First-principles data

(11-20)-oriented high-pressure rhombohedral KO3Cl surface, 17.1 Å thin film; GGA-PBEsol; surface energy per unit area 0.13 J/m2
(100)-oriented CoCuAl2 surface [Pmn21, No. 31], 8.3 Å thin film; SevenNet-l3i5 (machine-learned potential); surface energy per unit area 1.46 J/m2
(100)-oriented TaNbN2 surface [Imm2, No. 44], 7.4 Å thin film; rev-vdW-DF2 (remark: doubtful: it includes the strain energy of another functional's geometry); surface energy per unit area 3.37 J/m2
(110)-oriented B2 CoFe surface [Pm-3m, No. 221], 9.9 Å thin film; MEAM (force field); surface energy per unit area 2.48 J/m2
(100)-oriented TaNbSe8 surface [P422, No. 89], 11.8 Å thin film; GGA-PBE (remark: doubtful: it includes the strain energy of another functional's geometry); surface energy per unit area 0.05 J/m2
(010)-oriented monoclinic zirconium(IV) oxide surface, 7.8 Å thin film; vdW-DF-cx (remark: doubtful: it includes the strain energy of another functional's geometry); surface energy per unit area 2.70 J/m2 [measured: ZrO2 (monoclinic, P21/c): mean surface energy 1.9 J/m² (surface enthalpy, derived from experimental data)]
(11-20)-oriented CaBe2As2 surface [P-3m1, No. 164], 5.8 Å thin film; r²SCAN; surface energy per unit area 0.77 J/m2
WAlN2 [P3m1], (11-20) surface, 4.5 Å film; GGA-PBEsol; surface energy per unit area 1.77 J/m2
In (indium metal) [P63/mmc, No. 194], (0001) surface, 8.3 Å thin film; PBEsol+D3(BJ); surface energy per unit area 0.73 J/m2 [measured: In (I4/mmm): mean surface energy 0.6 J/m²]
PtPb [P63/mmc], (10-10) surface, 3.7 Å film; GGA-PBE (remark: doubtful: it includes the strain energy of another functional's geometry); surface energy per unit area 0.67 J/m2
NaMgF3 [Pnma], (001) surface, 10.7 Å film; rev-vdW-DF2 (remark: doubtful: it includes the strain energy of another functional's geometry); surface energy per unit area 0.73 J/m2
(0001)-oriented α-zirconium surface [P63/mmc, No. 194], 10.2 Å thin film; optB88-vdW (remark: doubtful: it includes the strain energy of another functional's geometry); surface energy per unit area 1.87 J/m2 [measured: Zr (α (hcp), P63/mmc): mean surface energy 1.9 J/m²]
CoSb2O6 (cobalt(II) antimonate) [P42/mnm, No. 136], (100) surface, 7.0 Å thin film; SevenNet-l3i5 (machine-learned potential); surface energy per unit area 1.03 J/m2
(010)-oriented Ti2GaSi surface [Pmc21, No. 26], 5.1 Å thin film; SevenNet-l3i5 (machine-learned potential); surface energy per unit area 1.73 J/m2
(100)-oriented Zn5S3Te2 surface [C2, No. 5], 13.4 Å thin film; r²SCAN (remark: doubtful: it includes the strain energy of another functional's geometry); surface energy per unit area 0.76 J/m2
(100)-oriented Ba3SrBi2 surface [Immm, No. 71], 8.0 Å thin film; PET-OMAD-S (machine-learned potential); surface energy per unit area 0.34 J/m2
(110)-oriented CoNiB2 surface [Amm2, No. 38], 4.1 Å thin film; PET-OMat-S (machine-learned potential); surface energy per unit area 1.70 J/m2
(010)-oriented Al2Ga2P2AsSb surface [Cm, No. 8], 10.0 Å thin film; GGA-PBEsol; surface energy per unit area 0.70 J/m2
(110)-oriented inverse Heusler Mn2RuSi surface [F-43m, No. 216], 8.1 Å thin film; GGA-PBEsol (remark: doubtful); surface energy per unit area 2.88 J/m2
NiAs-type NiBi [P63/mmc], (10-10) surface, 3.6 Å film; MACE-MPA-0 (machine-learned potential); surface energy per unit area 0.65 J/m2
(100)-oriented Ag2NiSn surface [P4/nmm, No. 129], 8.4 Å thin film; MS2 (remark: doubtful: it includes the strain energy of another functional's geometry); surface energy per unit area 1.18 J/m2
(11-20)-oriented LuYO3 surface [P3m1, No. 156], 5.4 Å thin film; MACE-MPA-0 (machine-learned potential); surface energy per unit area 1.46 J/m2
(110)-oriented L10 PdPt surface, 5.8 Å thin film; rev-vdW-DF2 (remark: doubtful: it includes the strain energy of another functional's geometry); surface energy per unit area 2.11 J/m2
(010)-oriented orthorhombic calcium difluoride surface, 7.1 Å thin film; DFT-LDA (remark: doubtful: it includes the strain energy of another functional's geometry); surface energy per unit area 0.90 J/m2 [measured: CaF2 (phase not stated): surface energy 0.45 J/m² (78 K)]
(11-20)-oriented 211 MAX phase Zr2AlC surface, 8.2 Å thin film; r²SCAN; surface energy per unit area 2.04 J/m2
(0001)-oriented 4H-copper surface, 14.7 Å thin film; PET-OMat-S (machine-learned potential); surface energy per unit area 1.41 J/m2 [measured: Cu (Fm-3m): mean surface energy 1.65 J/m² (solid-vapor)]
(11-20)-oriented BeGeAs2 surface [P3m1, No. 156], 9.5 Å thin film; PET-MAD-S 1.6 (machine-learned potential); surface energy per unit area 0.74 J/m2
(110)-oriented TaW surface [Pm-3m, No. 221], 6.9 Å thin film; PET-OMat-S (machine-learned potential); surface energy per unit area 2.82 J/m2
(001)-oriented IrCoSi2 surface [P21, No. 4], 13.9 Å thin film; GGA-PBE; surface energy per unit area 1.50 J/m2
YSc2InN4 [I-4m2], (100) surface, 9.3 Å film; r²SCAN; surface energy per unit area 1.07 J/m2
(10-10)-oriented hexagonal close-packed iridium surface, 11.9 Å thin film; WC (remark: doubtful: it includes the strain energy of another functional's geometry); surface energy per unit area 2.66 J/m2
IrGa3 [P42/mnm], (100) surface, 6.5 Å film; PET-OMat-S (machine-learned potential); surface energy per unit area 1.38 J/m2